PBEsol predicts that Cd2ZnSeSTe (space group Cm) has an energy of mixing ΔE<sub>mix</sub> (reference states: Cd<sub>2</sub>ZnS<sub>2</sub>Te and Cd<sub>2</sub>ZnSe<sub>2</sub>Te, both in space group P3m1) of 0.708 meV per atom.